Computed values

## Pd13Sn2 (P-1), neutral Pd-on-Sn antisite, 30-atom cell
DFT-PBEsol results
density of states within about 0.4 eV of the Fermi level: 1.231 states/eV per atom